First-principles data

Crystal & Space group & Case & Theory & Remark & Result \\
\hline
CH$_2$CC_ad → CHCC_ad + H_ad on δ-Ni$_2$Si (100) (Ni-terminated, axes b < a < c) & - & - & harmonic transition-state theory on RPBE//rev-vdW-DF2 & - & log10 of the forward rate coefficient in s⁻¹ at 200 °C 4.7; log10 of the forward rate coefficient in s⁻¹ at 300 °C 6.2; log10 of the forward rate coefficient in s⁻¹ at 400 °C 7.3; log10 k$_b$ (s⁻¹ per site, unit coverages) at 300 °C 8.8 \\
zinc blende GaN with Mg on 25% of the cation sites and Si on 25% of the cation sites & - & stress-free, one quasi-random Ga24Mg12Si12N48 cell & r2SCAN+rVV10 & - & effective coordination of Ga atoms 3.8; mean interatomic distance from Ga to its bonded neighbors 1.939 Å; effective coordination of Si atoms 3.9; mean interatomic distance from Si to its bonded neighbors 1.768 Å; effective coordination of Mg atoms 3.9; mean interatomic distance from Mg to its bonded neighbors 2.026 Å \\
water-solvated [Ge(H$_2$PO$_4$)$_2$(OH)$_2$(H$_2$O)] complex & - & trigonal bipyramidal, singlet, ligand bound by 2 phosphoryl O, protonated at phosphoryl O ×4; ligand, in any protonation state: phosphate & B3LYP-D4/C-PCM with no outer waters & - & O–H bond length of the H with the most positive partial charge 0.974 Å; ZPE correction 348.3 kJ/mol; CN of Ge 5 \\
AlMe2Cl adsorbed on amorphous SiO2 with 2.1 OSiMe3 and 2.1 OH per nm² & - & coverage 0.69 per nm², intact & RPBE-D3//r2SCAN+rVV10 & not checked against measurements; distant slab atoms move, so it may depend on the cell's size; one small patch, and a learned potential made the glass; counts from the monomer, though the vapour can be largely dimers; the surface is metastable, as it has a lower form & energy of adsorption, negative when adsorption is favorable -1.12 eV \\
amorphous oxide with a metal composition of In:Ga:Zn = 2:1:1 & - & O atom (bonded to 1 In, 1 Ga and 1 Zn at 1.92 to 2.08 Å), defect-free, quenched sample 3 & LAK on r2SCAN geometries & such values missed their lab check; a learned potential made the glass & C_Q (e²qQ/h) of ¹⁷O 4.14 MHz \\
Zn atom dissolved interstitially in amorphous Al$_2$SiO$_5$ & - & charge +2, mean over cells' lowest sites & DFT-r2SCAN & this method missed its lab check; a learned potential made the glass & distance between Zn and the closest atom 1.93 Å \\
layered Y-doped Pca2₁ HfO$_2$, Y on 6.25% of cation sites filling adjacent cation planes ⊥ b in turn, with compensating vacancies on 1.56% of O sites & - & stress-free, Hf30Y2O63 cell, uniform polarization reversal with the polar and spacer layers swapping roles & r2SCAN+rVV10 & - & mean anion–cation relative displacement 0.545 Å; path-averaged effective charge of an anion -1.94 e \\
Cl on the Si site at the coincidence interface between tetragonal MoSi$_2$(110) and Ti-terminated TiN(111) & - & one solute atom per 0.71 nm², matched at 4:9 surface cells, rotated by 0.1°, TiN strained by 0.9% and 0.6% & DFT-PBEsol & not checked against measurements; an idealized interface, with no sites tried inside the TiN & energy of the solute at its most stable segregation site minus that on a substitutional site in bulk MoSi$_2$ -1.51 eV \\
Al(CH$_3$CH(CH$_3$)O)I* → AlI* + CH$_3$CH(CH$_3$)O* on the Al-terminated Al$_3$Ti(110) surface & - & - & rev-vdW-DF2 & the saddle has no imaginary mode on a rigid slab & transition-state Al–O bond length for the bond being broken 3.12 Å; q$_{ads}$(TS), net Bader charge -1.57 e; ZPE correction to E$_a$,fwd -0.02 eV \\
wurtzite Al$_{0.67}$Sc$_{0.33}$N with 2.08% Zn and 2.08% Ti on the cation sublattice & - & stress-free, one quasi-random Al30Sc16TiZnN48 cell & r2SCAN+rVV10 & this method missed its lab check & thickness coupling coefficient kt² 22.6 % \\
LaAu$_2$Si$_2$ & I4/mmm & r2SCAN structure & DFT-PBEsol & - & resistivity–mean free path product for transport along a, constant-λ approximation 17.8 ×10⁻¹⁶ Ω m²; ρλ along the c axis at constant λ 15.6 ×10⁻¹⁶ Ω m²; constant-mean-free-path ρλ (harmonic mean over the three principal axes) 17.0 ×10⁻¹⁶ Ω m² \\
NaCl-type GaN with 16.7% Zn and 16.7% Zr substitution on the cation sublattice & - & stress-free, one quasi-random Ga32Zn8Zr8N48 cell & DFT-PBEsol & the same calculation in HSE06 missed its lab check & theoretical band gap E$_g$ (counting any defect levels) 1.38 eV \\
isolated neutral Si–Ni atom pair & - & lowest electronic state found, spin-unrestricted & scalar-relativistic Hartree-Fock & unlike r2SCAN's & N$_α$ − N$_β$ at R = 0.6 Å 0.00; N$_α$ − N$_β$ at R = 0.7 Å 4; N$_α$ − N$_β$ at R = 0.8 Å 4; N$_α$ − N$_β$ at R = 1.3 Å 4; N$_α$ − N$_β$ at R = 1.4 Å 4; N$_α$ − N$_β$ at R = 1.5 Å 4 \\
bond-breaking step that turns adsorbed CCN into adsorbed C2 plus nitrogen adatom on Al/Rh-terminated RhAl(110) & - & - & optB88-vdW//rev-vdW-DF2 & the same calculation in rev-vdW-DF2 missed its lab check & forward activation barrier from the adsorbed reactant 1.99 eV \\
substitutional defect Rh_Pt in an unsupported 1T-PtSe$_2$ sheet one monolayer thick & - & - & DFT-HSE06 & a hybrid suits the metal reservoir poorly; a lower bound, as the guest's own compounds aren't counted; not checked against measurements & neutral defect formation energy (Pt-rich, Rh from fcc Rh) 0.54 eV; neutral defect formation energy (Se-rich, Rh from fcc Rh) -1.01 eV \\
the gas-phase dissociation GaCl3(PH3)⁺ (in loosely held pieces) → GaCl2(PH3)⁺ + Cl & - & - & ωB97M-V//ωB97X-D3(BJ) & not checked against measurements; DFT may falsely share the charge between the ion's pieces & E$_{diss}$ at 0 K 1.28 eV \\
pristine GaN(10$\bar{1}$0) after adsorption of 6.1 HF/nm² & - & removal of one surface atom as NH3(g), 0.99 nm² cell & HSE06//r2SCAN+rVV10 & not checked against measurements; an upper bound & ΔE$_{rem}$ (minimum over sites found, any ligands supplied by the surface) 5.54 eV \\
electron-induced dipolar dissociation of gaseous TaH$_2$F into H⁻ and TaHF⁺ & - & - & CCSD(T)//ωB97X-D3(BJ) & not checked against measurements & thermodynamic threshold energy at 0 K 10.14 eV \\
the second transition state in the aqueous oxidation of the Si-Si bond of SiH-Si under the dimer of a nine-atom cage cut from Si(100) and capped with H (a cluster model of silicon) by HO2⁻ & - & 3 further explicit waters, etchant at 1 mol/L, multistep oxidation; at this point: Si-O forms, Si-Si breaks and O-O breaks & B3LYP-D4/C-PCM & - & Si–Si(leaving group) distance 2.481 Å; imaginary frequency magnitude 484 cm^-1; internuclear distance of the nascent Si–O bond 2.514 Å; bond angle between the attacking and departing groups 42 deg \\
amorphous In-Zn oxide (In:Zn = 5:1) & - & O atom (bonded to 4 In; 2.99 Å from the defect) at an O vacancy (charge 0; the missing O was bonded to 3 In and 1 Zn; nearest metals In at 1.8 Å, Zn at 2.4 Å, In at 2.6 Å, In at 2.7 Å and In at 3.0 Å) & DFT-r2SCAN & such values missed their lab check; a learned potential made the glass; it may ionize in a larger cell & C_Q (e²qQ/h) of ¹⁷O -3.43 MHz; asymmetry parameter of the nuclear quadrupole interaction 0.78 \\
gaseous ZrCl3(OSiMe3) & - & name: trichloro(trimethylsiloxo)zirconium & binary-encounter-Bethe (BEB) theory on Hartree-Fock orbitals with an ωB97M-V threshold & not checked against measurements; Hartree-Fock's electronic state may differ from DFT's & total electron-impact ionization cross section at 12 eV 0.288 Å²; total electron-impact ionization cross section at 15 eV 2.18 Å²; total electron-impact ionization cross section at 20 eV 8.20 Å²; total electron-impact ionization cross section at 30 eV 16.5 Å²; total electron-impact ionization cross section at 50 eV 23.4 Å²; total electron-impact ionization cross section at 70 eV 24.9 Å² \\
zinc-blende GaP & F-43m & Ta on Ga's site & DD-RSH-CAM & - & shortest Ta–P bond length, q = -1 2.39 Å; Ta off-site displacement, q = -1 0.09 Å \\
V atom dissolved interstitially in amorphous SiO$_2$ & - & charge +2, Fermi level at mid-gap, mean over cells' lowest sites & DD-PBE0 on r2SCAN geometries & not checked against measurements; a learned potential made the glass & solution energy relative to a free V atom -3.89 eV \\
perovskite SrTiO3 with 5 Hf for Ti in 8 formula units & - & one quasi-random cell, stress-free, space group P1, pseudocubic axes a ≤ b ≤ c & DFT-PBEsol & the same calculation in r2SCAN+rVV10 missed its lab check; the cell is polar, so this may be a frozen ferroelectric's response; omits the quantum motion that keeps real SrTiO3 non-polar & soft-mode wavenumber along a 151 cm^-1; frequency of the soft mode polarized along b 178 cm^-1; soft-mode frequency (E ∥ c) 72 cm^-1; fractional soft-mode contribution to ε$_{ion}$ along a 0.12; ratio of the soft-mode dielectric strength to the ionic permittivity along b 0.20; Δε$_{soft}$/ε$_{ion}$ along c 0.13 \\
(0001) face of ruthenium with 25% of its hcp hollows filled by oxygen in a 2×2 superstructure & - & surface Ru atom (bonded to O and 9 Ru, and to 2 C and Ru of the adsorbate; 1.0 Å below the adsorbate-free surface's top heavy atom; one of 3 alike) beside intact adsorbed tricarbonyl(1,3-cyclohexadiene)ruthenium, coverage 0.99 per nm² & PBEsol ΔSCF on r2SCAN+rVV10 geometries & its lab check passed, but had no case like this & E$_B$(Ru 3d5/2) (E$_F$ = 0, calibrated to one experimental line) 280.20 eV; Ru 3d5/2 core-level shift with respect to the substrate line 0.21 eV \\
dissociation of Ta(OH)$_3$⁺ into Ta(OH)$_2$ and OH⁺ in the gas phase & - & - & ωB97M-V//ωB97X-D3(BJ) & not checked against measurements; a ground state's spin is unsure & E$_{diss}$ at 0 K 11.86 eV \\
L12 VIr$_3$ & - & averaged over orientations, single crystal with fully diffuse surfaces & r2SCAN + a Boltzmann size-effect model & not checked against measurements; its bulk resistivity comes from a calculation that missed its lab check & film resistivity ρ at t = 5 nm, T = 295 K 21.2 uOhm cm; film resistivity ρ at t = 10 nm, T = 295 K 16.2 uOhm cm; film resistivity ρ at t = 20 nm, T = 295 K 13.5 uOhm cm; film resistivity ρ at t = 50 nm, T = 295 K 11.8 uOhm cm \\
one Bi atom on free-standing monolayer 1H-MoS2 with O in place of both S atoms of one column & - & - & rev-vdW-DF2 on r2SCAN+rVV10 geometries & not checked against measurements; assumes that the spin changes freely & penetration barrier through the sheet from the landing site 6.96 eV \\
layer of atomic O on the Al/Ir-terminated IrAl(110) surface & - & 9.8 O atoms/nm² & BEEF-vdW on rescaled rev-vdW-DF2 geometries & the same calculation in rev-vdW-DF2 missed its lab check on pure metals & mean adsorption energy per O atom (O taken from gaseous H2O minus H2, negative if exothermic) -0.37 eV \\
monoclinic HfO$_2$ & - & Mo$_{\mathrm{i}}$ center, net spin 1 μB at charge +1 and 0 μB at charge 0 & DFT-HSE06 & the spin is unsure & charge-state transition level (0/1+) referenced to the VBM 4.41 eV; charge-state transition level (0/1+) under the CBM 1.31 eV \\
gas-phase reaction Hf(OH)2 → Hf(OH) + OH & - & - & ωB97M-V//PBE0-D3(BJ) & not checked against measurements; spin-orbit coupling is treated only roughly & bond strength as the dissociation enthalpy at T = 298 K 552.2 kJ/mol; ΔG$_r$ at 298 K and 1 bar 509 kJ/mol; ΔG$_r$ at 500 K and 1 bar 479 kJ/mol; ΔG$_r$ at 700 K and 1 bar 450 kJ/mol \\
bimolecular gas-phase exchange reaction SiH$_3$N(CH$_3$)$_2$ + Al(C$_2$H$_5$)$_3$ → SiH$_2$(CH$_2$CH$_3$)(N(CH$_3$)$_2$) + AlH(C$_2$H$_5$)$_2$ & - & - & r2SCAN-D4//ωB97X-D3(BJ) & not checked against measurements & enthalpic barrier at 298 K from infinitely separated reactants along the singlet reaction path 30.2 kJ/mol \\